{"formula": "C10H18Br2N4S2Sn", "sg": "P-1", "case": "uniaxially strained by -2.4% along [010]", "xc": "HISS", "remark": "doubtful: the cells may differ in a second way, such as a distortion that only some of them made, so their differences needn't come from the stated change", "conduction-band effective mass [m0]": 2.65}
{"formula": "PbMgSeTe", "sg": "Pmn21", "xc": "HSE06", "conduction-band effective mass [m0]": 0.25}
{"formula": "P2SSe2", "sg": "C2/m", "case": "at 0.5 GPa", "xc": "rev-vdW-DF2", "remark": "doubtful: the gap is so narrow that the bands may be inverted", "conduction-band effective mass [m0]": 0.13}
{"formula": "Mg2 O7 V2", "sg": "P-1", "xc": "r²SCAN", "remark": "doubtful", "conduction-band effective mass [m0]": 6.31}
{"formula": "As4 Cd1 Ga2 Ge1", "sg": "I-42m", "xc": "r²SCAN-L", "remark": "doubtful: the gap is so narrow that the bands may be inverted", "conduction-band effective mass [m0]": 0.02}
{"formula": "As2 Cs1 K1 Zn2", "sg": "P-3m1", "xc": "PBEsol", "conduction-band effective mass [m0]": 0.05}
{"formula": "Ga2 Te5", "sg": "I4/m", "xc": "MS-PBEl", "conduction-band effective mass [m0]": 0.20}
{"formula": "Al3 Ga1 Mg2 O8", "sg": "R3m", "case": "biaxially strained by -2.4% in the (10-10) plane", "xc": "HSE06", "conduction-band effective mass [m0]": 0.37}
{"formula": "perovskite YCrO3", "case": "uniaxially strained by +0.8% along [100]", "xc": "vdW-DF", "remark": "not the ground state; doubtful: the result may have an error that comes from the set-up or the analysis", "conduction-band effective mass [m0]": 2.18}
{"formula": "Si5H10N2Te2", "sg": "C2/c", "case": "at 6 GPa", "xc": "rVV10", "conduction-band effective mass [m0]": 0.88}
{"formula": "Lu2ScAlO6", "sg": "C2/m", "case": "+3% uniaxial strain along [010]", "xc": "r²SCAN", "conduction-band effective mass [m0]": 0.64}
{"formula": "In2 O3", "sg": "C2/m", "xc": "r²SCAN", "conduction-band effective mass [m0]": 0.16, "lab value": "In2 O3 (cubic, Ia-3): electron mass = 0.3 m_e"}
{"formula": "C5H5NO", "sg": "P41212", "case": "P = 6 GPa", "xc": "rVV10", "remark": "doubtful", "conduction-band effective mass [m0]": 2.06}
{"formula": "Cd1 S1", "sg": "P3m1", "case": "constrained to the HgS lattice", "xc": "HISS+SOC", "conduction-band effective mass [m0]": 0.19, "lab value": "unstrained Cd1 S1 (hexagonal, P63mc): electron mass = 0.21 m_e"}
{"formula": "Ag1 C2 K1 N2", "sg": "R-3m", "case": "uniaxially strained by -3% along [1-100]", "xc": "PBEsol", "remark": "doubtful", "conduction-band effective mass [m0]": 0.79}
{"formula": "Al4 S3 Se1", "sg": "P1", "case": "constrained to the Ga4SeS3 lattice", "xc": "rev-vdW-DF2", "remark": "doubtful", "conduction-band effective mass [m0]": 0.44}
{"formula": "As2 O9 S2", "sg": "P21/c", "xc": "HSE12", "conduction-band effective mass [m0]": 1.41}
{"formula": "O6 Sb2 W1", "sg": "C2/m", "xc": "PBEsol", "conduction-band effective mass [m0]": 0.93}
{"formula": "rhombohedral Lu6MoO12", "xc": "PBEsol", "remark": "doubtful", "conduction-band effective mass [m0]": 2.48}
{"formula": "Li10Zn4O9", "sg": "P42/nmc", "case": "+1.5% biaxial strain in the (001) plane, other dimensions held", "xc": "PBEsol", "conduction-band effective mass [m0]": 0.49}
{"formula": "Cd3 Mg2 O6 Zn1", "sg": "P2/m", "xc": "r²SCAN", "conduction-band effective mass [m0]": 0.21}
{"formula": "C2H5N11O2", "sg": "P-1", "case": "P = 4.5 GPa", "xc": "rVV10", "remark": "doubtful", "conduction-band effective mass [m0]": 6.72}
{"formula": "C1 Si1", "sg": "P3m1", "xc": "HSE06", "conduction-band effective mass [m0]": 0.34, "lab value": "C1 Si1 (6H, P63mc): electron mass = 0.61 m_e"}
{"formula": "LiCdPS4", "sg": "I-4", "xc": "TASK", "conduction-band effective mass [m0]": 1.62}
{"formula": "Al3 As2 In1 P2", "sg": "Pm", "case": "constrained to the GaAl3As2P2 lattice", "xc": "vdW-DF2", "conduction-band effective mass [m0]": 0.34}
{"formula": "C22H12N2O2S", "sg": "P-1", "case": "P = 1 GPa", "xc": "TM", "remark": "doubtful", "conduction-band effective mass [m0]": 4.68}
{"formula": "Ba2 S6 Sn1 Te1", "sg": "Pmn21", "xc": "r²SCAN", "conduction-band effective mass [m0]": 0.62}
{"formula": "Li5PTe", "sg": "P4/mmm", "xc": "LDA", "conduction-band effective mass [m0]": 0.44}
{"formula": "C2H6S2", "sg": "P212121", "xc": "HSE06+D3(BJ)", "conduction-band effective mass [m0]": 1.46}
{"formula": "Ba3TiO5", "sg": "P-43m", "xc": "r²SCAN", "conduction-band effective mass [m0]": 0.45}
{"formula": "Cl1 N1 Sr2", "sg": "R-3m", "case": "constrained to the Ca2NCl lattice", "xc": "r²SCAN", "conduction-band effective mass [m0]": 0.44}
{"formula": "θ-Al2O3", "sg": "C2/m", "case": "[100]–[010] shear strain: +2.25%", "xc": "mBJ", "remark": "doubtful: the differences between the cells may be largely numerical noise or rounding", "conduction-band effective mass [m0]": 0.43}